Relaxed structures from a DFT study of interstitial Na in Ge4Se3S (P-1)

They can include metastable forms and reference structures, such as a clean host or a free molecule. Learned potentials proposed many of the starting structures, and made any amorphous part.

A periodic cell (Ge32NaS8Se24, net moment 1 μB), relaxed in HSE06:
65
Lattice="-11.7588 0.0165 -0.0215 3.5389 -2.9523 -10.8487 -3.7098 -11.5476 0.0072" pbc="T T T"
Ge -11.796 -13.512 -9.774
Ge -5.856 -13.533 -9.592
Se -0.015 -11.013 -9.525
Ge -9.318 -10.653 -9.533
Ge -6.966 -7.733 -9.548
Ge -4.468 -4.911 -9.485
Ge 1.365 -4.737 -9.463
Ge -1.088 -7.747 -9.432
Se -8.345 -13.915 -9.313
Se -6.03 -10.985 -9.338
Ge -3.487 -10.676 -9.295
Se -9.466 -8.087 -9.285
Se -6.997 -5.237 -9.311
Se -2.469 -13.803 -9.159
Se -3.574 -8.094 -9.222
Se -1.139 -5.19 -9.2
S -8.954 -10.998 -7.173
Se -7.485 -2.416 -7.245
Na -0.993 -11.801 -7.145
S -9.868 -5.151 -7.125
S -4.094 -5.22 -7.109
Se -1.979 -2.272 -7.06
Se -6.544 -8.078 -7.049
S -3.439 -10.808 -6.942
Ge -6.572 -10.629 -6.829
Se -0.602 -7.832 -6.846
Ge -9.847 -7.505 -6.848
Ge -7.478 -4.888 -6.825
Ge -5.07 -1.849 -6.812
Ge -4.022 -7.641 -6.746
Ge -1.738 -4.804 -6.722
Ge -3.434 -13.097 -6.272
Ge -12.158 -9.81 -5.333
Ge -4.871 -9.66 -4.165
Ge -11.2 -3.969 -4.185
Ge -10.17 -8.739 -4.078
Ge -7.733 -7.082 -4.126
Ge -2.096 -6.768 -4.081
Ge -5.501 -3.991 -4.109
Ge -8.86 -1.275 -4.139
Ge -3.327 -1.179 -4.135
Se -10.172 -12.324 -3.878
Se -4.508 -12.217 -3.916
S -7.462 -9.465 -3.813
S -2.034 -9.179 -3.768
Se -5.271 -6.534 -3.781
S -8.866 -3.677 -3.784
S -3.125 -3.573 -3.811
Se -11.33 -6.463 -3.629
Se -10.684 -9.394 -1.709
Se -11.854 -3.551 -1.738
Se -9.466 -0.667 -1.735
Se -4.764 -9.436 -1.647
Se -8.253 -6.579 -1.618
Se -2.445 -6.409 -1.61
Se -5.943 -3.66 -1.614
Se -3.572 -0.76 -1.628
Ge -13.213 -9.688 -1.453
Ge -2.626 -3.868 -1.455
Ge -7.295 -9.779 -1.4
Ge -8.435 -4.058 -1.404
Ge -6.103 -1.108 -1.424
Ge -0.186 -1.059 -1.399
Ge -4.899 -6.904 -1.213
Ge -10.688 -6.948 -0.983

A periodic cell (Ge32NaS8Se24, charge -1), relaxed in HSE06:
65
Lattice="-11.7588 0.0165 -0.0215 3.5389 -2.9523 -10.8487 -3.7098 -11.5476 0.0072" pbc="T T T"
Ge -11.812 -13.481 -9.766
Ge -5.864 -13.542 -9.585
Se -0.034 -10.99 -9.498
Ge -9.332 -10.658 -9.528
Ge -6.942 -7.734 -9.548
Ge -4.469 -4.914 -9.478
Ge 1.352 -4.715 -9.492
Ge -1.07 -7.761 -9.44
Se -8.352 -13.924 -9.305
Se -6.034 -10.996 -9.345
Ge -3.48 -10.701 -9.317
Se -9.448 -8.083 -9.309
Se -6.991 -5.237 -9.285
Se -2.49 -13.783 -9.185
Se -3.556 -8.112 -9.243
Se -1.143 -5.189 -9.209
S -8.944 -10.997 -7.168
S -9.888 -5.112 -7.155
Se -7.505 -2.404 -7.23
Na -0.942 -11.717 -7.065
Se -6.51 -8.097 -7.062
S -4.077 -5.242 -7.107
Se -1.974 -2.282 -7.056
S -3.429 -10.811 -6.97
Se -0.594 -7.833 -6.876
Ge -9.861 -7.471 -6.887
Ge -6.548 -10.645 -6.845
Ge -3.993 -7.677 -6.758
Ge -7.504 -4.878 -6.797
Ge -5.082 -1.848 -6.796
Ge -1.721 -4.828 -6.724
Ge -3.42 -13.088 -6.284
Ge -12.032 -9.763 -5.25
Ge -4.89 -9.623 -4.165
Ge -7.928 -7.272 -4.157
Ge -11.207 -3.927 -4.155
Ge -2.267 -6.759 -4.066
Ge -5.432 -4.086 -4.127
Ge -8.866 -1.268 -4.133
Ge -3.3 -1.205 -4.129
Ge -10.219 -8.509 -4.017
Se -10.183 -12.319 -3.877
Se -4.501 -12.213 -3.929
S -7.346 -9.59 -3.818
S -2.007 -9.157 -3.763
Se -5.211 -6.59 -3.811
S -8.863 -3.688 -3.788
S -3.067 -3.6 -3.799
Se -11.458 -6.383 -3.572
Se -10.714 -9.355 -1.705
Se -8.293 -6.617 -1.654
Se -11.84 -3.525 -1.707
Se -9.47 -0.635 -1.731
Se -4.726 -9.439 -1.634
Se -2.46 -6.42 -1.576
Se -5.926 -3.691 -1.643
Se -3.559 -0.797 -1.62
Ge -13.236 -9.642 -1.462
Ge -7.261 -9.808 -1.411
Ge -8.415 -4.096 -1.426
Ge -2.613 -3.878 -1.435
Ge -6.096 -1.136 -1.444
Ge -0.184 -1.026 -1.415
Ge -4.931 -6.896 -1.269
Ge -10.723 -6.921 -0.977

A periodic cell (Ge32NaS8Se24, charge +1), relaxed in DD-RSH-CAM:
65
Lattice="-11.7588 0.0165 -0.0215 3.5389 -2.9523 -10.8487 -3.7098 -11.5476 0.0072" pbc="T T T"
Ge -4.544 -4.748 -9.905
Ge -5.917 -13.46 -9.578
Ge -0.976 -7.747 -9.576
Ge -6.914 -7.6 -9.611
Ge -3.449 -10.684 -9.52
Ge -11.72 -13.425 -9.448
Ge -9.312 -10.521 -9.419
Se -3.494 -8.164 -9.357
Se -6.977 -5.105 -9.391
Ge 1.516 -4.807 -9.421
Se -8.367 -13.855 -9.345
Se -2.464 -13.837 -9.258
Se -5.984 -10.927 -9.254
Se -0.074 -10.886 -9.252
Se -0.987 -5.191 -9.345
Se -9.425 -7.965 -9.248
S -3.759 -5.396 -7.445
Na -5.699 -3.83 -7.161
S -3.003 -10.97 -7.131
Se -0.656 -8.012 -7.051
Se -6.438 -7.913 -7.113
Se -1.754 -2.284 -7.093
S -8.882 -10.648 -6.981
S -10.154 -5.113 -6.979
Ge -3.879 -7.69 -6.876
Ge -1.532 -4.837 -6.862
Se -7.805 -2.001 -6.888
Ge -2.971 -13.367 -6.774
Ge -0.635 -10.573 -6.771
Ge -6.443 -10.422 -6.76
Ge -9.912 -7.542 -6.727
Ge -9.038 -12.803 -6.028
Ge -8.136 -4.501 -5.927
Ge -12.842 -12.596 -4.317
Ge -4.304 -9.793 -4.16
Ge -10.25 -9.558 -4.171
Ge -2.01 -7.028 -4.197
Ge -7.852 -6.909 -4.157
Ge 0.241 -4.014 -4.188
Ge -3.025 -1.187 -4.134
Ge -5.363 -3.971 -4.042
Se -10.265 -12.133 -3.863
Se -11.272 -6.521 -3.855
Se -5.35 -6.489 -3.855
S -9.087 -3.518 -3.911
Se -4.268 -12.331 -3.791
S -1.935 -9.412 -3.762
S -7.842 -9.277 -3.845
S -3.01 -3.579 -3.774
Se -9.356 -0.739 -1.76
Se -10.715 -9.362 -1.671
Se -4.856 -9.382 -1.679
Se -2.438 -6.504 -1.681
Se -8.331 -6.441 -1.685
Se -11.786 -3.654 -1.687
Se -3.505 -0.658 -1.682
Se -5.937 -3.56 -1.647
Ge -13.217 -9.759 -1.378
Ge -7.374 -9.66 -1.443
Ge -2.544 -3.988 -1.375
Ge -8.446 -3.944 -1.407
Ge -4.923 -6.875 -1.325
Ge -10.84 -6.828 -1.322
Ge -5.955 -1.033 -1.282
Ge -0.051 -1.17 -1.189

A periodic cell (Ge32NaS8Se24, net moment 1 μB), relaxed in DD-RSH-CAM:
65
Lattice="-11.7588 0.0165 -0.0215 3.5389 -2.9523 -10.8487 -3.7098 -11.5476 0.0072" pbc="T T T"
Ge -11.797 -13.511 -9.783
Ge -5.856 -13.537 -9.604
Ge -6.966 -7.733 -9.559
Se -0.018 -11.01 -9.526
Ge -9.315 -10.656 -9.534
Ge -4.465 -4.915 -9.488
Ge 1.366 -4.741 -9.466
Ge -1.088 -7.749 -9.447
Se -8.348 -13.916 -9.313
Se -6.03 -10.986 -9.339
Ge -3.485 -10.675 -9.3
Se -9.47 -8.088 -9.286
Se -6.998 -5.235 -9.311
Se -2.472 -13.802 -9.161
Se -3.578 -8.091 -9.226
Se -1.141 -5.189 -9.203
S -8.953 -10.998 -7.169
Se -7.488 -2.411 -7.244
Na -0.995 -11.799 -7.149
S -9.867 -5.15 -7.12
S -4.094 -5.221 -7.104
Se -1.98 -2.272 -7.061
Se -6.547 -8.073 -7.049
S -3.438 -10.805 -6.943
Se -0.606 -7.838 -6.853
Ge -6.569 -10.629 -6.82
Ge -9.849 -7.505 -6.843
Ge -7.476 -4.887 -6.815
Ge -5.069 -1.849 -6.801
Ge -4.02 -7.643 -6.737
Ge -1.737 -4.807 -6.712
Ge -3.432 -13.095 -6.26
Ge -12.162 -9.817 -5.328
Ge -4.873 -9.658 -4.173
Ge -11.2 -3.968 -4.194
Ge -10.161 -8.731 -4.08
Ge -7.734 -7.084 -4.135
Ge -2.102 -6.769 -4.089
Ge -5.502 -3.989 -4.117
Ge -8.861 -1.275 -4.148
Ge -3.329 -1.178 -4.144
Se -10.167 -12.321 -3.878
Se -4.506 -12.219 -3.912
S -7.459 -9.47 -3.818
S -2.04 -9.182 -3.765
Se -5.266 -6.536 -3.781
S -8.863 -3.677 -3.79
S -3.125 -3.572 -3.816
Se -11.333 -6.464 -3.627
Se -10.682 -9.399 -1.708
Se -11.855 -3.551 -1.738
Se -9.462 -0.667 -1.735
Se -4.761 -9.438 -1.645
Se -8.252 -6.579 -1.619
Se -2.444 -6.408 -1.609
Se -5.942 -3.66 -1.614
Se -3.567 -0.762 -1.626
Ge -2.63 -3.864 -1.453
Ge -7.296 -9.777 -1.398
Ge -13.213 -9.685 -1.445
Ge -8.438 -4.056 -1.401
Ge -6.101 -1.106 -1.415
Ge -0.184 -1.057 -1.386
Ge -4.898 -6.904 -1.202
Ge -10.688 -6.952 -0.97

A periodic cell (Ge32NaS8Se24, charge -1), relaxed in DD-RSH-CAM:
65
Lattice="-11.7588 0.0165 -0.0215 3.5389 -2.9523 -10.8487 -3.7098 -11.5476 0.0072" pbc="T T T"
Ge -11.813 -13.48 -9.775
Ge -5.863 -13.547 -9.596
Ge -6.94 -7.734 -9.558
Se -0.037 -10.985 -9.5
Ge -9.329 -10.661 -9.529
Ge -1.071 -7.763 -9.457
Ge -4.466 -4.919 -9.482
Ge 1.352 -4.718 -9.495
Se -8.355 -13.925 -9.305
Se -6.034 -10.997 -9.346
Ge -3.478 -10.699 -9.322
Se -9.449 -8.083 -9.309
Se -6.993 -5.236 -9.285
Se -2.495 -13.782 -9.19
Se -3.56 -8.108 -9.246
Se -1.146 -5.189 -9.212
S -8.942 -10.996 -7.164
Se -7.507 -2.402 -7.23
Na -0.944 -11.719 -7.074
Se -6.513 -8.092 -7.063
S -4.077 -5.245 -7.104
S -9.887 -5.111 -7.15
Se -1.976 -2.282 -7.056
S -3.424 -10.808 -6.971
Se -0.6 -7.84 -6.884
Ge -9.863 -7.469 -6.88
Ge -6.545 -10.644 -6.837
Ge -7.501 -4.879 -6.786
Ge -5.08 -1.848 -6.786
Ge -3.991 -7.68 -6.75
Ge -1.721 -4.832 -6.713
Ge -3.418 -13.086 -6.274
Ge -12.046 -9.772 -5.251
Ge -4.893 -9.622 -4.172
Ge -7.921 -7.268 -4.164
Ge -11.206 -3.925 -4.164
Ge -2.272 -6.76 -4.074
Ge -5.434 -4.082 -4.137
Ge -8.867 -1.267 -4.141
Ge -3.303 -1.202 -4.138
Ge -10.213 -8.51 -4.016
Se -10.178 -12.312 -3.877
Se -4.498 -12.215 -3.926
S -7.349 -9.591 -3.821
S -2.017 -9.162 -3.761
Se -5.207 -6.593 -3.812
S -8.86 -3.688 -3.794
S -3.067 -3.598 -3.804
Se -11.457 -6.384 -3.569
Se -10.71 -9.363 -1.699
Se -8.29 -6.617 -1.654
Se -11.841 -3.523 -1.706
Se -9.467 -0.634 -1.731
Se -4.722 -9.442 -1.632
Se -2.457 -6.42 -1.576
Se -5.925 -3.691 -1.643
Se -3.555 -0.798 -1.618
Ge -13.237 -9.639 -1.455
Ge -7.262 -9.807 -1.406
Ge -8.418 -4.094 -1.424
Ge -2.617 -3.874 -1.432
Ge -6.095 -1.134 -1.435
Ge -0.182 -1.023 -1.401
Ge -4.929 -6.897 -1.258
Ge -10.721 -6.926 -0.962
